First-principles data

compound  space group  system  method  remark  result
rhombohedral ZnSiN2  R3m, no. 160  +0.8% isotropic strain within the (0001) plane  PBE0@PBE  -  calculated Eg 2.64 eV
orthorhombic Sn8AuSb  C222, no. 21  -  PBE  -  mean atomic volume 28.3 Å³ per atom
GeHf3O8  C2  -  TPSS  doubtful: it includes the strain energy of another functional's geometry  heat of formation -2.87 eV/atom
PtHfSe10  -  2D slab  LDA  -  calculated Eg 0.00 eV